Computed values

F₄O₂Rb₂Te (I4/m, #87), under uniaxial strain of -0.8% in the [001] direction; MS-PBEl; strain energy 0.153 meV/atom; σ (uniaxial, tension positive) -0.127 GPa
CdAlGaSe3Te (P1); BEEF-vdW; mean atomic volume 29 Å^3/atom
In5Ga2As7 (I-4m2); r²SCAN+D3(BJ); mean atomic volume 26 Å^3/atom
BeZnS2 (Pmc21); HSEsol; calculated minimum direct band gap 4.441 eV; hole effective mass m_h* harmonically averaged over directions 0.567 m_e
CoTe₅ (P2/m, #10), under 1 GPa; BEEF-vdW; calculated VBM–CBM gap 0.0 eV
HfO₈Sn₃ (Pmmm, #47); DFT-PBEsol; E_form -2.2 eV/atom
Ir₄P₄Se₃Te (R3, #146); DFT-r2SCAN; E_form -0.7 eV/atom
CSi₅ (P3m1, #156), -1.6% (0001) biaxial strain; DFT-r2SCAN; N(E) within ~0.2 eV of E_F 0.101 states/eV per atom; strain energy 5.784 meV/atom; average in-plane normal stress (+ tensile, − compressive) -3.382 GPa
GaIn₄P₅ (I4̄, #82), under uniaxial strain of -1.5% in the [100] direction; MACE-MPA-0 (machine-learned potential); mean atomic volume 25 Å^3/atom
Cd₃MgTi₈ (C2/m, #12); DFT-HSE06; E_form -0.1 eV/atom
FeLa₂LiO₆ (R3̄, #148); DFT-HSE06 (remark: not the ground state); magnetization M 0.3 μB per atom
Al₄CoPt₃ (R3, #146), under 4.5 GPa; PET-OMat-S (machine-learned potential); lowest zone-center optical phonon frequency (negative if imaginary) 97.59 cm-1